Computed values

| compound | symmetry | system | method | remark | E_vac − E_F [eV] | measured |
|---|---|---|---|---|---|---|
| Rh3Mn surface alloy on Rh(111), confined to the top layer | - | - | PBEsol | the added element's arrangement is assumed | 5.1 | - |
| Rh2Si | Pnma | (101) face, outer planes as cut: Rh/Rh/Si/Rh at depths of 0.0/0.8/1.2/1.4 Å, axes: 5.5 × 3.9 × 7.4 Å | RPBE//rev-vdW-DF2 | not checked against measurements | 4.4 | - |
| NiSi2 | - | (110) face, fluorite structure, unreconstructed, terrace ending in a whole Si-Ni-Si layer, vicinal to (111), second lowest-energy edge termination in PBEsol at midway chemical potentials, whose least coordinated atom is Ni with 4 neighbours, with 1 fewer Si atom per period than the crystal and its terraces would have | PBEsol | not checked against measurements | 4.7 | - |
| Ir | Fm-3m | (465) face, unreconstructed (111) vicinal | LDA on rescaled PBEsol geometries | not checked against measurements | 5.7 | Ir (fcc, Fm-3m): work function 5.3 eV (polycrystal) |
| CoSi2 | - | (331) face, fluorite-type, no reconstruction, stepped surface with (111) terraces ending in a full Si-Co-Si layer, edge termination ranked third in stability by PBEsol at the midpoint of the chemical potential range, minimum coordination number 4 (on Co), Si-deficient by 1 atom per period with respect to the crystal and its terraces | RPBE on rescaled PBEsol geometries | not checked against measurements | 4.4 | - |
| pseudomorphic iridium monolayer on ruthenium (0001) | - | - | r²SCAN+rVV10 | the added element's arrangement is assumed | 5.5 | - |
| VSi2 | P6_222 | (11-22) face, outer planes as cut: VSi2/Si/VSi/VSi2 at depths of 0.0/1.2/1.3/1.6 Å | RPBE//rev-vdW-DF2 | not checked against measurements | 4.3 | VSi2 (P6222): work function 3.2 eV (298 K) |